We ran GGA-PBE on ordered Ge0.5Si0.5O2(110) surface (space group I41md, No. 109) (6.5-Å-thick slab) and found that its electron affinity (EA) is 5.45 eV.